Simulation summary

tetragonal MoGe$_{2}$, under +4.5% shear between [001] and [100] by DFT (PBEsol) (remark: without LO-TO splitting) -> ω$_{max}$(Γ) 266 1/cm
CoB in Pnma, under biaxial strain of +0.8% in the (001) plane by DFT (PBEsol) (remark: without LO-TO splitting) -> ω$_{max}$(Γ) 701 1/cm
Ba$_{2}$PI in P$\bar{3}$m1 by PET-OMat-S (machine-learned potential) (remark: without LO-TO splitting) -> ω$_{max}$(Γ) 215 1/cm
InAlSe$_{2}$ in R3m by PET-OMAD-S (machine-learned potential) (remark: without LO-TO splitting) -> ω$_{max}$(Γ) 340 1/cm
Al$_{7}$As$_{2}$Sb$_{5}$ in R3m, [11$\bar{2}$0] axis strained uniaxially by +1% by r2SCAN meta-GGA (remark: without LO-TO splitting) -> ω$_{max}$(Γ) 365 1/cm
SnSe in P21/m, at 1.5 GPa by PET-MAD-S 1.6 (machine-learned potential) (remark: without LO-TO splitting) -> ω$_{max}$(Γ) 174 1/cm
PbRu$_{2}$O$_{6}$ in P$\bar{3}$1m by DFT (PBEsol) (remark: without LO-TO splitting) -> ω$_{max}$(Γ) 614 1/cm
CdGeP$_{2}$ chalcopyrite, uniaxial [001] strain of -1.5%, laterally clamped by HSE06 hybrid DFT (remark: without LO-TO splitting) -> ω$_{max}$(Γ) 402 1/cm
InScN2 in I-42d by PET-MAD-S 1.6+D3(BJ) (machine-learned potential) (remark: without LO-TO splitting) -> ω$_{max}$(Γ) 605 1/cm
NiSn in P6$_{3}$/mmc by PET-MAD-S 1.6 (machine-learned potential) (remark: without LO-TO splitting) -> ω$_{max}$(Γ) 257 1/cm
LaLuAg$_{2}$Cu$_{2}$Zn$_{6}$ in Imm2, under biaxial strain of +1.6% in the (010) plane, other dimensions fixed by SevenNet-l3i5 (machine-learned potential) (remark: without LO-TO splitting) -> ω$_{max}$(Γ) 215 1/cm
RbIrSe$_{2}$ in R3m by DFT (PBEsol) (remark: without LO-TO splitting) -> ω$_{max}$(Γ) 218 1/cm